| compound | symmetry | system | method | remark | result |
|---|---|---|---|---|---|
| Ni2Si | Pnma | Ni-Si divacancy | GGA-PBEsol | the same calculation in r2SCAN missed its lab check on diffusion in compounds; a lower path may exist | migration barrier (along c) 1.05 eV; activation energy of diffusion, formation plus migration (along c, stoichiometric crystal at 300 °C) 3.02 eV; migration barrier counted from the lowest metastable state on its path (along c) 0.96 eV |
| gallium(III) nitride | - | F interstitial migration, path: the lowest for long-range travel along one line, charge -1 | r²SCAN | not checked against measurements | migration barrier 1.96 eV |
| 4H-silicon carbide | - | diffusion of Si-site Sb via Si vacancies, path: the lowest for long-range travel, charge -2 | HSE | not checked against measurements | migration barrier 2.77 eV |
| hexagonal tungsten carbide | P-6m2 | Na interstitial migration | r²SCAN | not checked against measurements | migration barrier (along [001]) 1.75 eV; migration barrier (in all three dimensions) 2.07 eV; solution energy at the highest saddle (against bulk Na) 13.27 eV |
| the Cu vacancy on fcc Cu(311) | - | in a larger cell of 165 sites, ideal cut | r²SCAN | this method missed its lab check on pure metals' adatoms | migration barrier (along [0-11]) 0.57 eV; migration barrier (across [0-11]) 0.90 eV |
| tetragonal TiTaN2 | I41/amd | W interstitial migration, alloy with ordered site occupancies | HSE06 on r2SCAN geometries | not checked against measurements; a hybrid on so coarse a k-mesh is unreliable in a metal | migration barrier (along [100]) 1.85 eV |
| WN | Pm-3m | Mn migration by the interstitial mechanism | RPBE on r2SCAN geometries | not checked against measurements; a lower path may be missing | migration barrier (in all three dimensions) 5.41 eV; solution energy at the highest saddle (against bulk Mn) 5.63 eV |
| germanium | - | As interstitial migration, path: the lowest for long-range travel, charge 0 | HSE | - | migration barrier 0.10 eV |
| V2AlC | P63/mmc | Ru migration by the interstitial mechanism | RPBE on r2SCAN geometries | not checked against measurements | migration barrier (within the (001) plane) 0.37 eV; upper bound on the migration barrier (in all three dimensions) 5.87 eV; solution energy at the highest saddle (against bulk Ru) 3.15 eV |
| TaN | P-6m2 | Mo migration by the interstitial mechanism | r²SCAN | not checked against measurements; a lower, disordered structure isn't counted; a lower path may be missing | migration barrier (within the (001) plane) 2.19 eV; solution energy at the highest saddle (against bulk Mo) 15.97 eV |
| tetragonal Al4Ca | I4/mmm | Al self-interstitial (Al_i) | GGA-PBEsol | the same calculation in r2SCAN missed its lab check on diffusion in compounds | migration barrier (in the basal plane) 0.56 eV; activation energy of diffusion, formation plus migration (in the basal plane, stoichiometric crystal at 300 °C) 2.20 eV; migration barrier (along c) 0.63 eV; activation energy of diffusion, formation plus migration (along c, stoichiometric crystal at 300 °C) 2.28 eV |
| TiAlN2 | I41/amd | Ru migration by the interstitial mechanism, an ordered alloy | HSE06 on r2SCAN geometries | not checked against measurements; a hybrid on so coarse a k-mesh is unreliable in a metal | migration barrier (along [100]) 0.83 eV |
| trigonal Pt2Al3 | P-3m1 | Pt self-interstitial (Pt_i) | GGA-PBEsol | the same calculation in r2SCAN missed its lab check on diffusion in compounds | migration barrier (in the basal plane) 2.19 eV; activation energy of diffusion, formation plus migration (in the basal plane, stoichiometric crystal at 300 °C) 3.40 eV |
| indium(III) phosphide | - | Li interstitial migration, path: the lowest for long-range travel, charge +1 | r²SCAN | - | migration barrier 0.62 eV |
| Al adatom on Al2Sc(111) (C15 structure, Al termination) | - | unreconstructed surface, lowest-energy termination | r²SCAN | this method missed its lab check on pure metals' adatoms; uses lower magnetic states in which it wasn't relaxed | migration barrier 0.93 eV; activation energy of diffusion, formation plus migration (stoichiometric crystal at 300 °C) 1.76 eV |
| aluminum nitride | - | As interstitial migration, path: the lowest for long-range travel, charge -1 | r²SCAN | not checked against measurements | migration barrier 1.66 eV |